DFT results

Task: estimate the optB88-vdW//rev-vdW-DF2 result for the reaction SiClF2* → SiF2* + Cl* on Ni-terminated δ-Ni2Si(100) (axes b < a < c) (remark: not checked against measurements).
Answer: ΔE of reaction with adsorbates at infinite separation 0.18 eV

Q: What does HSE06-D3(BJ)//r2SCAN+rVV10 give for the reaction O-H* + Ru(dmbd)(CO)3 → O-Ru(CO)3(dmbd·H)* (Ru(dmbd)(CO)3 = tricarbonyl(2,3-dimethylbutadiene)ruthenium) on non-crystalline Al2O3 with 7.2 surface OH groups per square nanometer (1.11 nm² surface unit cell) (remark: not checked against measurements; one patch of a glass that a learned potential made; the slab has a lower form)?
A: The energy change of reaction from isolated reactants to adsorbed products is -0.21 eV.

Q: What does rev-vdW-DF2 give for the transfer of hfac from adsorbed BOC(CF3)(CHC(CF3)(O)) to the Ru(0001) surface to leave an adsorbed B atom (hfac: hexafluoroacetylacetonate) (remark: not checked against measurements)?
A: The ΔE of reaction with adsorbates at infinite separation is 0.47 eV.

Task: estimate the rev-vdW-DF2 result for TiF4* + AlH3* → AlH3F* + TiF3* on Al3Ti(110) (Al termination) (remark: this method puts whole depositions too far uphill).
Answer: ΔE of reaction with adsorbates at infinite separation 0.58 eV

Task: estimate the r2SCAN+rVV10//rev-vdW-DF2 result for the reaction Rh(CH3C(O)CHC(CH2)O)(cod)* → Rh(cod)* + CH3C(O)CHC(CH2)O* on Rh(111) (cod: 1,5-cyclooctadiene) (remark: this method puts whole depositions too far uphill; the slab's lower magnetic state isn't used).
Answer: ΔE of reaction with adsorbates at infinite separation 0.14 eV

Q: What does ωB97M-V//r2SCAN+rVV10 give for the reaction Hf(NO3)4 → Hf(NO3)3* + NO3* on Mo native oxide, modeled as a-MoO3 with 4.1 OH/nm² (1.46 nm² surface unit cell) (remark: not checked against measurements; one patch of a glass that a learned potential made)?
A: The energy change of reaction from isolated reactants to adsorbed products is 0.24 eV.

Q: What does RPBE//rev-vdW-DF2 give for the reaction CH3C(O)CHC(CH2)O* → CH3C(CH)O* + CH2CO* on Cu(111) (remark: not checked against measurements)?
A: The ΔE of reaction with adsorbates at infinite separation is 0.72 eV.

Q: What does optB88-vdW//rev-vdW-DF2 give for the surface reaction Nb(CH2)(CH3)_ads → Nb(CH3)_ads + CH2_ads on NbSi2(10-12), Si termination (remark: this method puts whole depositions too far uphill)?
A: The ΔE of reaction with adsorbates at infinite separation is -0.07 eV.

Q: What does RPBE//rev-vdW-DF2 give for SiH2(ads) → SiH(ads) + H(ads) on the Ni(111) surface (remark: not checked against measurements)?
A: The ΔE of reaction with adsorbates at infinite separation is -0.28 eV.

Q: What does r2SCAN+rVV10 give for the etch step (*Si)GeH3 + H(g) → *Si• + GeH4(g) (H• breaking the last Ge-Si back bond, from the Ge side; once the site has reacted with 2 H2) on 2×1-reconstructed Si0.5Ge0.5(100) surface, one H per dimer atom (initial Ge site coordination: 3 H at 1.53/1.53/1.54 Å + 1 Si at 2.39 Å, A_cell = 1.22 nm²) (remark: not checked against measurements; one random arrangement of the alloy)?
A: The ΔEr from isolated reactants to desorbed products is -1.21 eV, the energy of reaction from the isolated reactants to the adsorbed products, without desorption is -1.46 eV and the desorption energy (E_des) of the gas-phase product is 0.25 eV.

Q: What does optB88-vdW//r2SCAN+rVV10 give for the reaction [C6H13S]* + Hf(NMe2)4 → NMe2* + [C6H13S]Hf(NMe2)3 (Hf(NMe2)4 = tetrakis(dimethylamido)hafnium) at a full inhibitor layer of hexanethiol (bound by HexSH + OH* → C6H13S* + H2O; 4.2 per nm²) on amorphous HfO2 with 6.7 OH per nm² (1.19 nm² cell) (remark: not checked against measurements; in the adsorbed product the ligand only bridges to the surface; one patch of a glass that a learned potential made)?
A: The energy change of reaction from isolated reactants to adsorbed products is 0.99 eV.

Q: What does r2SCAN+rVV10//rev-vdW-DF2 give for H2* → 2 H* on the Al-terminated (100) surface of RuAl (remark: not checked against measurements)?
A: The ΔE of reaction with adsorbates at infinite separation is -0.15 eV.

Q: What does r2SCAN+rVV10 give for the etch step *WF3 + *F → WF4(g) (the W is an adatom, and takes F from the terrace) on W(110) with 8.0 F per nm² on its terrace (1.13 nm² cell) (remark: not checked against measurements)?
A: The reaction energy with the products still adsorbed is 0.15 eV.

Q: What does r2SCAN+rVV10 give for the reaction RuCpEt(CO)2 → Ru(C5H5)Et(CO)* + CO (RuCpEt(CO)2 = dicarbonyl(cyclopentadienyl)(ethyl)ruthenium) at a full inhibitor layer of (dimethylamino)trimethylsilane (bound by SiMe3(NMe2) + H* → SiC3H9* + C2H7N; 0.7 per nm²) on amorphous SiO2 with a methylated surface, used as a model of SiOCH, having 2.8 Si-CH3 and 1.4 OH per square nanometer (1.45 nm² surface unit cell) (remark: not checked against measurements; one patch of a glass that a learned potential made; the separated products may be too high; the slab may have a lower form)?
A: The overall energy change of reaction from isolated reactants to isolated products is 1.74 eV.

Q: What does RPBE//rev-vdW-DF2 give for the reaction Ti(N(CH3)2)(NH3)* → Ti(NH3)* + N(CH3)2* on N/Ti-terminated TiN(100) (remark: this method puts whole depositions too far uphill)?
A: The ΔE of reaction with adsorbates at infinite separation is 1.11 eV.

Task: estimate the r2SCAN+rVV10//rev-vdW-DF2 result for the reaction Ta(N(CH3)2)* → Ta* + N(CH3)2* on N-terminated ε-TaN(10-11) (remark: this method puts whole depositions too far uphill).
Answer: ΔE of reaction with adsorbates at infinite separation 0.47 eV